crystal  space group  functional  remark  result
NiCrTe4  C2/m, No. 12  r²SCAN+rVV10  -  modulus of rigidity (G) 13.2 GPa; tensile modulus 35.7 GPa; transverse contraction ratio 0.35; calculated density 6.93 g cm⁻³; incompressibility K 35.0 GPa; universal anisotropy index A^U 3.5
Cu2ZnAlSe4  I-42m  DFT (r2SCAN)  -  abs. cross section per particle volume (small sphere in water, 400–700 nm) 2.1 μm²/μm³; abs. cross section per particle volume (small sphere in water, 700–1350 nm) 18 μm²/μm³
CuMoO4  P-1, No. 2  r²SCAN shifted to the HSE06 gap  -  real part of the refractive index at 589 nm with the electric field 34° off the a axis 2.17; n (λ = 589 nm, E at 42° to c) 2.36; refractive index at 589 nm in a direction 25° from the b axis 2.60
Ti5CoGa4  P4/mmm, No. 123  DFT (r2SCAN)  -  normalized volume derivative of the magnetic moment, (V/M)(dM/dV) 3.69; incompressibility K 127 GPa
Ag2PuF6  Immm, No. 71  r²SCAN+U  -  formation energy per atom -2.7 eV per atom
BaIr6In12  R-3m, No. 166  DFT (r2SCAN)  -  DOS at the Fermi level 0.35 per eV per atom
CaHfTiIr2  I-4m2, No. 119  DFT (r2SCAN)  -  optical dielectric constant (real part, 633 nm) 3.6; imaginary relative permittivity (2nk) at 633 nm 16
Fr2SeBr6  Fm-3m, No. 225  r²SCAN+rVV10  -  atomic volume 35 A^3/atom
Sr4PtIn  C2/c, No. 15  DFT (r2SCAN)  -  formation energy per atom -0.5 eV per atom
Zn5Ga4Al2  C2/m  DFT (r2SCAN)  -  optical dielectric constant (real part, 633 nm) -39; imaginary relative permittivity (2nk) at 633 nm 32
SrIr2CuGa4  R-3m, No. 166  DFT (r2SCAN)  -  Ir–Ga nearest-neighbor distance 2.53 Å; Cu–Ga nearest-neighbor distance 2.56 Å; Sr–Ga nearest-neighbor distance 3.20 Å
Tl2CaHgF6  P-1  DFT (r2SCAN)  -  Tl 6s orbital occupancy per atom 1.9; Tl 6s-band center vs. VBM (occupied states) -1.94 eV; Tl 6p orbital occupancy per atom 0.4; Tl 6p-band center vs. VBM (occupied states) -2.61 eV; Hg 5d orbital occupancy per atom 9.9; Hg 5d-band center vs. VBM (occupied states) -3.86 eV
NiTa2Te2O10  P-1, No. 2  r²SCAN+U  -  avg. spin mag. moment per Ni (own + induced) 2 Bohr magnetons
SrPdGaSi2  I-4m2, No. 119  DFT (r2SCAN)  -  reflectance (λ = 450 nm) 50 %; reflectance (λ = 550 nm) 49 %; reflectance (λ = 633 nm) 47 %; reflectance (λ = 650 nm) 46 %
Y4Mg3  P6/mmm, No. 191  DFT (r2SCAN)  -  unscreened free-carrier plasma energy ħω_p 3.64 eV; lowest of the three principal unscreened plasma energies 2.94 eV; position of the lowest plasmon resonance 11.58 eV; plasmonic quality factor −ε1/ε2 at 633 nm 0.47; total solar absorptance of an opaque surface 36 %; luminous transmittance of a 10 nm thick film 32 %
Mn2Pd3In  Cmmm  DFT (r2SCAN)  -  interband part of Im ε(ω) at a photon energy of 3 eV 15; interband part of Im ε(ω) at a photon energy of 5 eV 5.6
Cs3K3MnBr8  R-3m, No. 166  r²SCAN+U+rVV10  -  Nv at 300 K 9.9e+20 cm^-3; splitting between the top valence band and the next same-spin band 0.00 eV; E_VBM − E_VBM(opposite spin) 0.55 eV
PdAu3Ga2  C2/m, No. 12  DFT (r2SCAN)  -  ⟨V_Bader⟩(Pd) 17.6 Å^3; ⟨V_Bader⟩(Au) 18.9 Å^3; ⟨V_Bader⟩(Ga) 12.8 Å^3
Cs2HoTmSe4  P2/m, No. 10  hybrid DFT (HSE06)  4f levels left out  computed energy gap 2.6 eV
ZrCrAs2  P-3m1  DFT (r2SCAN)  metallic, and in good metals electrons carry most of the heat  bulk/shear modulus ratio 1.51; vl 5.56 km/s; transverse acoustic velocity 3.29 km/s; mean sound speed 3.65 km/s; θ_Debye 409 K; κL,min 0.96 W/(m·K)
K2UTiSe4  P2/m, No. 10  r²SCAN+rVV10  -  net magnetic moment μ 0.5 μ_B/atom
K6Hg2O  Fm-3m, No. 225  DFT (r2SCAN)  -  abs. cross section per particle volume (small sphere in water, 400–700 nm) 47 μm²/μm³; abs. cross section per particle volume (small sphere in water, 700–1350 nm) 21 μm²/μm³
YMoN3  Ama2, No. 40  DFT (r2SCAN)  -  formation energy relative to the convex hull 34 meV atom⁻¹; cohesive energy Ec 5.90 eV per atom; calculated density 5.16 g cm⁻³
Ba2SrCaO4  P2/m  DFT (r2SCAN)  -  effective mass mn* for electrons 10° away from [10−1] 0.43 m0; conduction-band effective mass along b 0.64 m0; effective mass mn* for electrons 9° away from [101] 0.71 m0